Computed values

We ran SevenNet-l3i5 (machine-learned potential) on CuLa2O2 (I4/mmm) (remark: without LO-TO splitting) and found that its highest zone-center phonon is 433 cm-1.
When In2Al2PAs3 (R3m) (+3.38% shear strain between [1-100] and [11-20]) is calculated with PBEsol (remark: without LO-TO splitting), the highest zone-center phonon is 365 cm-1.